- CH3OH* → CH2OH* + H* on the Ni/Si-terminated NiSi(010) surface (lattice parameters b < a < c): harmonic transition-state theory on r2SCAN+rVV10//rev-vdW-DF2 (remark: the same calculation in rev-vdW-DF2 missed its lab check on barriers) log10(k_1/s⁻¹), forward step, T = 200 °C -0.9, log10(k_1/s⁻¹), forward step, T = 300 °C 1.3, log10(k_1/s⁻¹), forward step, T = 400 °C 2.9, log10 of the reverse reaction rate per site in s⁻¹ at unit coverages and 300 °C -3.5, log10 of the reactive sticking coefficient at 300 °C -6.0